Computed values

PBEsol ΔSCF on r2SCAN+rVV10 geometries run on Mo(110) with one threefold-site O atom per two top-layer Mo atoms (2×1 periodicity), I atom (bonded to Si) of intact adsorbed SiH2I2, coverage 0.89 per nm² (remark: not checked against measurements; at best metastable, as a reacted form is lower) finished: ΔBE(I 3d5/2) vs. I bonded to Si in SiH2I2(g) (adsorbate-free surface work function Φ added) = -1.06 eV
PBEsol ΔSCF on r2SCAN+rVV10 geometries run on Ru(0001), with a quarter layer of O in hcp hollows (2×2), I atom (bonded to Si, and to Ru of the surface) of intact adsorbed SiH2I2, coverage 0.99 per nm² (remark: not checked against measurements; at best metastable, as a reacted form is lower) finished: ΔBE(I 3d5/2) vs. I bonded to Si in SiH2I2(g) (adsorbate-free surface work function Φ added) = -1.92 eV